First-principles data

titania in P3<sub>2</sub>21 was studied in DFT-PBE, where its highest phonon frequency at q = 0 for the cell used in the calculation equals 953.0 cm^-1.
Within DFT-PBE, InGa<sub>2</sub>AlP<sub>4</sub> in Pm is found to have a highest phonon frequency at q = 0 for the cell used in the calculation of 415.4 cm^-1 and a ΔE<sub>mix</sub> vs. Amm2 Ga<sub>3</sub>AlP<sub>4</sub> and Amm2 In<sub>3</sub>AlP<sub>4</sub> of 16.97 meV atom⁻¹.
Within PET-MAD-S 1.6 (machine-learned potential), K3NaGa6 in I4mm is found to have a highest phonon frequency at q = 0 for the cell used in the calculation of 274.8 cm^-1.
Within MACE-MPA-0 (machine-learned potential), Ge<sub>2</sub>Sb<sub>2</sub>Se<sub>3</sub>S<sub>2</sub> in Cm is found to have a highest phonon frequency at q = 0 for the cell used in the calculation of 250.1 cm^-1.
Na<sub>2</sub>Li<sub>2</sub>AgCl<sub>3</sub>Br<sub>2</sub> in Imm2 was studied in DFT-PBEsol, where its highest phonon frequency at q = 0 for the cell used in the calculation equals 300.9 cm^-1.
PbSnSeS in C2 was studied in DFT-r2SCAN, where its highest phonon frequency at q = 0 for the cell used in the calculation equals 183.9 cm^-1.
NiPdSi in Amm2 was studied in PET-OMat-S (machine-learned potential), where its highest phonon frequency at q = 0 for the cell used in the calculation equals 395.6 cm^-1.
Within MACE-MPA-0 (machine-learned potential), Si<sub>7</sub>C in P-43m is found to have a highest phonon frequency at q = 0 for the cell used in the calculation of 463.5 cm^-1 and a ΔE<sub>mix</sub> vs. Fd-3m C and Fd-3m Si of 169.5 meV atom⁻¹.